{"formula": "Ca2Ga3Ge", "sg": "Pmm2", "xc": "DFT (r2SCAN)", "magnetic moment per atom [μ_B/atom]": 0.00}
{"formula": "Pd3Cu13", "sg": "Amm2", "case": "(111) facet", "xc": "DFT (r2SCAN)", "specific surface energy [J/m2]": 1.53}
{"formula": "La2Ni3ZnSi4", "sg": "P-4m2", "xc": "anisotropic Eliashberg theory in r2SCAN", "T_c (anisotropic Eliashberg, r2SCAN, any SOC correction included) [K]": 0.1}
{"formula": "YMgTl", "sg": "P-62m", "xc": "DFT (r2SCAN)", "ΔE_f [eV atom⁻¹]": -0.46}
{"formula": "In3AlO6", "sg": "R-3", "xc": "PBEsol, with HSE06's band energies", "product of the electron mobility and the 3/2 power of the relative DOS effective mass [cm² V⁻¹ s⁻¹]": 51, "μ(m*_DOS/m_0)^(3/2) for holes [cm² V⁻¹ s⁻¹]": 120, "μ_h ⊥ c (tetragonal, trigonal or hexagonal) [cm² V⁻¹ s⁻¹]": 3, "mobility of electrons along the unique axis c of a uniaxial crystal [cm² V⁻¹ s⁻¹]": 370, "ambipolar mobility μ_a [cm² V⁻¹ s⁻¹]": 5.8}
{"formula": "Heusler Cu2ZrAl", "xc": "DFT-PBEsol", "volume per atom [A^3/atom]": 14.7}
{"formula": "AgZn2InTe4", "sg": "I-4", "xc": "hybrid DFT (HSE06)", "theoretical E_g (direct) [eV]": 1.29}
{"formula": "SrZnV(PO4)2", "sg": "P-1", "xc": "Boltzmann equation in r2SCAN+U", "remark": "without scattering by spins", "κ_L,max/κ_L,min at room temperature from the r²SCAN+U phonon BTE": 1.52, "κ_lat along the lowest-conductivity axis (T = 300 K, BTE, r²SCAN+U) [W/m·K]": 2.55, "mean phonon thermal conductivity κ_ph at room temperature calculated using r2SCAN with a Hubbard U correction [W/m·K]": 3.19}
{"formula": "Ba3Sc2F12", "sg": "P4/mbm", "xc": "DFT (r2SCAN)", "ΔE_f [eV atom⁻¹]": -4.28}
{"formula": "Mg2In2Se5", "sg": "P-3m1", "xc": "DFT (r2SCAN)", "electron-phonon coupling strength calculated with r2SCAN at a hole concentration of 0.05 per atom": 0.401, "logarithmic average phonon frequency ω_log at 0.05 holes per atom in r2SCAN [meV]": 9.2, "T_c (anisotropic, r2SCAN, 0.05 holes/atom) [K]": 0.3, "SC transition temperature (r2SCAN, hole-doped, 0.05 h⁺/atom) [K]": 0.3}
{"formula": "Bi10Te3", "sg": "R-3m", "xc": "Boltzmann equation in the hybrid HSE06+D3", "remark": "without scattering by electrons; metallic, and in good metals electrons carry most of the heat; the lattice part leaves out scattering by electrons, so may be too high", "maximum-to-minimum directional phonon thermal conductivity ratio at room temperature from HSE06": 1.37, "HSE06 lattice thermal conductivity along the least conductive direction at room temperature [W/m·K]": 1.83, "direction-averaged lattice thermal conductivity κ_lat at room temperature from the HSE06 phonon BTE [W/m·K]": 2.28}
{"formula": "PdTl2", "sg": "I4/mcm", "case": "(332) facet", "xc": "DFT (r2SCAN)", "specific surface energy [J/m2]": 0.54}